Computed values

According to LAK on r²SCAN geometries, an O atom (bonded to 1 In and 3 Zn at 1.97 to 2.22 Å) in a-In-Zn-O (cation ratio In:Zn = 1:3) (sample 6, generated by quenching, no defect introduced) (remark: such values missed their lab check; a learned potential made the glass) has a nuclear quadrupole coupling constant C_Q of ¹⁷O of -2.73 MHz.
At the r²SCAN level, GaSb (F-43m) with Te replacing 1.56% of the Sb atoms (2.7×10²⁰ cm⁻³) (periodic impurity array (q = 0), undoped r2SCAN+rVV10 latt. params., w/o SOC) (remark: not checked against measurements) shows a doping-induced valence band edge shift (aligned at the host cores) of -0.033 eV, a fraction of spectral weight preserved at the valence band edge of 99 %, a Te character of the VBM of 0.7 %, a ΔE_CBM (doped minus undoped, host cores aligned) of -0.060 eV, a Bloch character retained by the conduction band edge of 89 % and a Te-projected weight of the conduction-band edge of 1.8 %.
According to HSE, a C atom (bonded to 1 C at 1.58 Å and 3 Si at 1.91 to 1.95 Å; 1.7 Å from the defect's centre; 3.2 Å into the 4H-SiC from the interface at the C face (000-1) of 4H-SiC) at a Si vacancy (charge +1; spin moment 1 μB; 3.8 Å into the 4H-SiC from the interface at the C face (000-1) of 4H-SiC) in a stack of SiO2 on 4H-SiC(0001) and (000-1) (remark: one small model of the interface; atoms move off their sites) has a net charge on C from ground-state IAO population analysis of -0.75 e.
At the r²SCAN+rVV10 level, a C atom (in C4H12NSi; bonded to 3 H and C; one of 2 alike) of the adsorbed product of the step SiH2(NEt2)2 → SiH2(NEt2)* + NEt2* on clean (-111) face of HfO2 in the monoclinic phase (coverage = 0.76/nm2) (remark: the product may have lower forms) shows a C–H bond length of 1.09 angstrom, a r(C-C) of 1.51 angstrom and a height h above the top non-H atom of the adsorbate-free slab of 2.1 angstrom.
At the HSE06 at r²SCAN's lattice level, the O_i–Si_Hf pair in HfZrO4 (HZO) (#7) (polar orthorhombic phase, Hf and Zr in alternate (001) planes, charge +2, at a 4-fold site of O, C1 symmetry, local vibrational mode: the highest of 5, mainly a stretch of O-O) (remark: its lab check passed, but had no case like this) shows a harmonic vibrational frequency of 1034 cm^-1.
At the RPBE//r²SCAN+rVV10 level, the reaction Ga* + 3 F* + NH3(g) → Ga vacancy + GaF3(NH3)(g) at a top Ga atom (originally bonded to 5 F) on GaF3 in amorphous form (periodic surface cell, 1.39 nm² in area) (remark: not checked against measurements; one site of one small amorphous model) shows a ΔE_overall per atom removed of 0.38 eV.
According to r²SCAN on HSE06 geometries, the O_N–F_O pair in sinoite (disilicon dinitride oxide) (charge +1, spin 1/2, about C1 symmetry, nucleus: Si with 2 N at 1.71 Å and 1 O at 1.86 Å, with the most spin) (remark: this charge is never the stable one) has a net spin within the atom's Voronoi cell of 0.557 electrons.
According to rev-vdW-DF2, dissociation of adsorbed cyclo[CH(CH2CH3)CH2CH2CH2CH2] into cyclo[C(CH2CH3)CH2CH2CH2CH2]* and H* on Al/Ru-terminated RuAl(110) (remark: not checked against measurements) has a reaction energy with each species adsorbed separately of 0.22 eV.
At the RPBE//rev-vdW-DF2 level, the reaction Ru(cymene)(chd)* → Ru(cymene)* + chd* on Ru(0001) precovered with 3.8 NH per nm² (1.59 nm² cell, chd: 1,3-cyclohexadiene, cymene: p-cymene) (remark: the path may rise further; only an estimate, as no saddle converged; the reactant is unbound in this method, so this means little) shows an activation energy from the adsorbed reactant of 2.25 eV.
At the r²SCAN on HSE06 geometries level, the Na_i–Ga_Si pair in alpha-quartz silica (#154) (charge +1, spin 1/2, about C1 symmetry, nucleus: Na with 6 O at 2.18 to 2.58 Å, part of the defect, 3.47 Å from the atom with the most spin) (remark: HSE06, which gave the structure, may spread the hole too far; the isotropic part lacks core polarization) shows an isotropic ²³Na HFCC of -0.05 MHz and a ²³Na dipolar hyperfine coupling T (A∥ = a_iso + 2T) of 0.35 MHz.
At the HSE06 on r²SCAN geometries level, Cd on Zn's site at the Zn core of the 30° Shockley partial in ZnTe (F-43m) (Burgers vector 1/6⟨112⟩, line along ⟨110⟩, glide plane (111), core structure: glide set, unreconstructed, one defect per 17.3 Å of line) (remark: the same calculation in r2SCAN missed its lab check in Si) shows a dislocation binding energy for a Fermi level 0.5 eV above the valence band maximum, positive if attractive of 0.10 eV and a dislocation binding energy for a Fermi level 1.39 eV above the valence band maximum, positive if attractive of 0.13 eV.
According to rev-vdW-DF2//r²SCAN+rVV10, the reaction Mn* + 2 Cl* + 2 HBr(g) → Mn vacancy + MnBr2(g) + 2 HCl(g) at a top Mn atom (originally bonded to 5 Cl) on (10-14) MnCl2 (periodic surface cell, 1.58 nm² in area) (remark: r2SCAN+rVV10 missed its lab check on which materials etch) has a ΔE_overall per atom removed of 2.13 eV.